Crystal & Symmetry & System & Theory & Remark & Result \\
\hline
Sn2Si4GeC & Pm, No. 6 & - & r2SCAN & - & density ρ 4.316 g cm⁻³; mean distance to the closest neighbouring atom 2.205 Å; length of lattice vector a 6.727 Å; unit-cell edge length b 3.900 Å; c-axis lattice parameter 6.793 Å; β (conventional cell) 110.3 degrees \\
NaHgF3 & R3c & neutral Na vacancy, 40-atom cell & r2SCAN & - & mean radial shift ⟨Δr⟩ of the defect's first neighbours (negative if inward) 0.218 Å; maximum host-atom displacement 0.339 Å \\
Ca2Pt7GaSi3 & I-4m2, No. 119 & As incorporated on the Si sublattice (5-fold site), 1 out of 6 & r²SCAN+SOC & - & mean density of states in a window of roughly ±0.4 eV centred on EF 0.307 states/eV per atom \\
ZrPd6Zn & P4/mmm, No. 123 & neutral Pd on the Zn site, 32-atom host supercell & PBEsol & - & mean density of states in a window of roughly ±0.4 eV centred on EF 0.700 states/eV per atom \\
GdNiPd3In & R3m, No. 160 & - & r2SCAN & doubtful: the cell and its end members may not have kept one structure & excess enthalpy over a mechanical mixture of F-43m GdNi4In and F-43m GdPd4In -1.976 meV/atom \\
Mg2Pd8Zn & P4/mmm, No. 123 & - & HSE06 & - & mean density of states in a window of roughly ±0.4 eV centred on EF 0.522 states/eV per atom \\
Rh2ZnGe(110) surface & Fm-3m, No. 225 & film thickness 4.2 Å & r2SCAN & - & calculated energy gap 0.00 eV \\
MgHgZn2Te2Se2 & P1, No. 1 & - & HSE06 & - & Debye temperature from elastic wave velocities 206.7 K \\